DFT results

r2SCAN gives interstitial C in monoclinic HfO2 [P21/c] (charge +2) (remark: such values missed their lab check, which had only other elements; the frozen core may make Hf's shifts 10 to 20% too large) an initial-state Hf 4f core-level shift ΔE_B with respect to the perfect crystal for the atom at 2.3 Å from the defect centre of 0.10 eV, an initial-state Hf 4f core-level shift ΔE_B with respect to the perfect crystal for the atom at 2.6 Å from the defect centre of 0.81 eV, a Hf 4f binding-energy shift from the defect-free crystal in the initial-state approximation (average of 2 atoms 2.9 Å from the defect center) of 0.59 eV, an initial-state Hf 4f core-level shift ΔE_B with respect to the perfect crystal for the atom at 3.2 Å from the defect centre of 0.63 eV and an initial-state Hf 4f core-level shift ΔE_B with respect to the perfect crystal for the atom at 3.3 Å from the defect centre of 0.69 eV.